Simulation summary

According to SevenNet-l3i5 (machine-learned potential), La2Au4ZnGe (space group R-3m) has a volume per atom of 22.8 Å^3/atom.